Li2TlPBr6 [R-3] was studied in PET-OMat-S (machine-learned potential) (remark: without LO-TO splitting), where its top zone-centre optical mode equals 318 cm⁻¹.
AuGa₂La [R3̄m, #166] (+3% equibiaxial strain in (0001)) was studied in DFT (r2SCAN) (remark: without LO-TO splitting), where its top zone-centre optical mode equals 161 cm⁻¹.